DFT results

alpha-aluminium oxide, C_O, charge q = 0, 2S = 2, n_def = 1×10²⁰ cm⁻³ by PBEsol (partly with r2SCAN force constants) + T-matrix and Boltzmann transport (remark: the same calculation in r2SCAN missed its lab check; leaves out scattering by the defect's spin or reorientation) -> average rate of phonon scattering by defects at 2 THz from bond-stiffness changes alone 0.15 ns⁻¹, average rate of phonon scattering by defects at 3 THz from bond-stiffness changes alone 0.85 ns⁻¹, average rate of phonon scattering by defects at 4 THz from bond-stiffness changes alone 3.0 ns⁻¹, average rate of phonon scattering by defects at 6 THz from bond-stiffness changes alone 42 ns⁻¹, average rate of phonon scattering by defects at 8 THz from bond-stiffness changes alone 58 ns⁻¹, average rate of phonon scattering by defects at 12 THz from bond-stiffness changes alone 81 ns⁻¹
rhombohedral ZnInGaO4 (IGZO) (R3m), As_Ga, modeled as ordered, uncharged defects at 1E20/cm³ by r2SCAN + T-matrix and Boltzmann transport (remark: this method missed its lab check; the real, disordered material conducts heat much less well; rough, as an atom is too loosely held to be harmonic) -> average rate of phonon scattering by defects at 0.5 THz from bond-stiffness changes alone 0.088 ns⁻¹, average rate of phonon scattering by defects at 1 THz from bond-stiffness changes alone 2.2 ns⁻¹, average rate of phonon scattering by defects at 1.5 THz from bond-stiffness changes alone 38 ns⁻¹